Simulation summary

formula & symmetry & case & theory & remark & result \\
\hline
CdPdPt2O6 & No. 65 & - & LDA & - & theoretical maximum gap around the Fermi energy 0.298 eV; theoretical HOMO-LUMO energy gap ΔEHL 0.298 eV \\
ScZr9In2 & No. 123 & Sn_In center, 1-in-4 replacement & PBEsol & - & electronic density of states near the Fermi level (within about 0.4 eV) 1.143 states/eV per atom \\
Ta2NbP3 & No. 155 & (10-10) face, 6.6 Å slab & PBEsol+DMFT & - & maximum long-time d-shell magnetic moment in the paramagnetic phase 0.226 Bohr magnetons; largest instantaneous d-electron local moment 1.745 Bohr magnetons; quasiparticle mass enhancement factor m*/mb 1.069 \\
CoPd4Ni3 & No. 156 & - & HSE06 & - & theoretical electronic band gap 0.0 eV \\
W4Ta7Mo5 & No. 215 & - & PBEsol & doubtful: two programs disagree under PBEsol & real refractive index (589 nm) 2.837; extinction coefficient k at 589 nm 2.976; extinction coefficient k at 193 nm 3.069 \\
Sc8PdCu2 & C2/m & - & SG4 & - & electronic density of states near the Fermi level (within about 0.4 eV) 1.002 states/eV per atom \\
Sb2Se2Te & No. 160 & Re_Sb center (next to 6 Se), 7.14% Re substitution & BEEF-vdW & - & total spin magnetic moment of the cell 2.007 Bohr magnetons; max. atomic spin moment ms 1.399 Bohr magnetons \\
Ta4ReMo2Ir & No. 47 & - & PBEsol & - & shear sound speed (polycrystalline) 2.742 km/s; θD^el 361.4 K \\